GGA-PBEsol gives the neutral oxygen self-interstitial in zinc oxide (ZnO) (space group #223) (24-atom cell) a 50th-percentile optical transition energy of 7.628 eV. HSE06 hybrid DFT predicts that Sc substituting for Hf in HfPtAl (space group P-62c) (1 in 12) has a substitution energy of -0.23 eV. SCAN+rVV10 predicts that the (11-20) surface of cobalt nickel indium antimonide CoNi2InSb (space group #187) (4.1 Å film) has a workfunction of 4.52 eV. SOGGA11 gives boron at the selenium position in rock-salt scandium monoselenide (1 in 16) (remark: doubtful) a substitution energy of 1.82 eV. HSE06+D3(BJ) predicts that a neutral Hf vacancy (site 2 of 4) in Hf4SSe3Te4 (space group Pm) (24-atom cell, from the pure elements) (remark: doubtful: it includes the strain energy of another functional's geometry) has an energy of formation of 5.80 eV. r2SCAN meta-GGA predicts that an In3NP2(110) slab (space group #36) (7.7 Å film) has a mean nearest-neighbor separation of 2.243 Å, an extent of the slab's atomic coordinates along the surface normal of 6.780 Å and a minimum interatomic distance of 2.050 Å. HSE06 hybrid DFT predicts that the Ba-Mg-Al compound Ba2MgAl7 (space group #115) has an electronic DOS in a window of about ±0.4 eV centered on the Fermi energy of 0.234 states/eV per atom. GGA-PBEsol gives the Mg-Y-Ni-Ga compound MgYNi2Ga2 (space group #164) an E_f of -0.51 eV atom⁻¹. r²SCAN+rVV10 predicts that a neutral cadmium vacancy in Cd2Rb2SSe2 (space group #12) (28-atom cell, from the pure elements) (remark: doubtful: it includes the strain energy of another functional's geometry) has an energy of formation of 3.57 eV. HSE06 hybrid DFT predicts that the Ta-Ru-Au compound TaRuAu (space group #107) has a calculated minimum direct band gap of 0.806 eV. HSE06 hybrid DFT predicts that iron at the copper position in Ag-Cu compound AgCu4 (space group #12) (1 in 24) has an electronic DOS in a window of about ±0.4 eV centered on the Fermi energy of 0.226 states/eV per atom, a spin polarization around the Fermi energy of -7.10 %, a total spin magnetic moment of the cell of 3.451 μ_B and a largest atomic spin magnetic moment of 3.468 μ_B. r2SCAN meta-GGA predicts that the indium gallium arsenide InGa6As7 (space group #119) has a unit-cell edge length a of 4.050 Å and a c lattice constant of 40.16 Å. r2SCAN meta-GGA predicts that palladium at the platinum position (site 1 of 4) in Pt-Cu compound Pt2Cu (space group #156) (1 in 24) has an electronic DOS in a window of about ±0.4 eV centered on the Fermi energy of 0.773 states/eV per atom. GGA-PBEsol predicts that CaPtGeSi2 (space group I4mm) has an electronic DOS in a window of about ±0.4 eV centered on the Fermi energy of 0.282 states/eV per atom. PET-OMAD-S (machine-learned potential) predicts that tin at the magnesium position in Mg-Sc-Cu compound MgScCu2 (space group #225) (1 in 8) has a substitution energy of -0.90 eV. SevenNet-0 (machine-learned potential) gives B2 MoW a compression modulus of 281 GPa.